Crystal  Symmetry  System  Functional  Work function [eV]
EuIr2Si2  I4/mmm, no. 139  (1 0 5) facet  r²SCAN  3.32
CeV2O5  Pbam  (100) surface  r²SCAN  3.51
Ni5Sc4Ti  P4/mmm, no. 123  (1 1 2) facet, treated as non-magnetic  r²SCAN  3.40
In2Pd8Sb  P4/mmm, no. 123  (1 1 2) facet  r²SCAN  4.63
Bi2Ti4Zn  I4/mcm, no. 140  (1 1 0) facet  r²SCAN  4.67
CuMnO3SSr2  P4/nmm, no. 129  (2 0 3) facet  r²SCAN  3.58
ThRu2Si2  I4/mmm  (103) surface  r2SCAN+rVV10  4.05
Y5As4S  Immm  (105) surface  r²SCAN  3.33